The (110) face of tetragonal Hf5Fe4Al (P4/mmm) (8.8 Å thick film) was studied in hybrid DFT (HSE06), where its magnetization M equals 0.4 μB/atom.

A (010) film of Y3Si (about 14 Å thick, with Lu for the outermost Y) was studied in DFT-PBEsol, where its density of electronic states g(E) within roughly 0.2 eV on either side of the Fermi level equals 1.176 states/eV per atom.